DFT results

1. OH-terminated α-cristobalite SiO₂(101) with 4.9 OH nm⁻² as single silanols, reaction O-H* + GeMe4 → O-GeMe3* + CH4 (first ligand exchange), periodic cell with a 1.63 nm² cross section: rev-vdW-DF2//r2SCAN+rVV10 (remark: r2SCAN+rVV10 missed its lab check on barriers) activation barrier (from the adsorbed state) 1.48 eV, transition-state energy (relative to the separated reactants) 1.09 eV, reverse barrier (from the adsorbed products) 2.32 eV, overall barrier (largest rise from any state to a later one, desorption included) 1.48 eV
2. amorphous Al₂O₃ surface bearing 7.2 OH groups per nm², reaction O-H* + SiCl4 → O-SiCl3* + HCl, lateral cell area: 1.11 nm²: ωB97M-V//r2SCAN+rVV10 (remark: r2SCAN+rVV10 missed its lab check on barriers; a higher saddle may lie on the way; includes a surface proton's move; one patch of a glass that a learned potential made; other bonds change too; the slab has a lower form) activation barrier (from the adsorbed state) 0.22 eV
3. bare Mo(110), etch step HF(g) → F (on 3 Mo) + H (on 3 Mo) (HF breaking its H-F bond), 1.12 nm² cell: rev-vdW-DF2//r2SCAN+rVV10 (remark: not checked against measurements) activation barrier (from the adsorbed state) 0.10 eV, transition-state energy (relative to the separated reactants) -0.21 eV, reverse barrier 1.76 eV
4. clean Si(001)-2x1, one subsurface As just under the site, reaction SiH2Cl2(g) → SiHCl2* + H* (dissociative adsorption) at the two atoms of one dimer (bare Si and bare Si), 2.36 nm² slab cell: HSE06-D3(BJ)//r2SCAN+rVV10 (remark: r2SCAN+rVV10 missed its lab check on barriers; its electronic state is in doubt) activation barrier (from the adsorbed state) 0.27 eV, transition-state energy (relative to the separated reactants) -0.19 eV, reverse barrier 2.05 eV, overall barrier (largest rise from any state to a later one) 0.27 eV